Computed values

rhombohedral BiAu8Ca3 (space group R3m) by r2SCAN -> reflectivity for light of wavelength 450 nm 55 %, reflectivity for light of wavelength 550 nm 56 %, reflectivity for light of wavelength 633 nm 63 %, reflectivity for light of wavelength 650 nm 63 %
orthorhombic La3CaS4 (space group Cmmm) by r2SCAN -> reflectivity for light of wavelength 450 nm 15 %, reflectivity for light of wavelength 550 nm 16 %, reflectivity for light of wavelength 633 nm 29 %, reflectivity for light of wavelength 650 nm 36 %
Hf2Si (space group Pnma) by r2SCAN -> reflectivity for light of wavelength 450 nm 51 %, reflectivity for light of wavelength 550 nm 54 %, reflectivity for light of wavelength 633 nm 52 %, reflectivity for light of wavelength 650 nm 52 %
orthorhombic TaTi3N2 (space group Cmcm) by r2SCAN -> reflectivity for light of wavelength 450 nm 50 %, reflectivity for light of wavelength 550 nm 51 %, reflectivity for light of wavelength 633 nm 53 %, reflectivity for light of wavelength 650 nm 53 %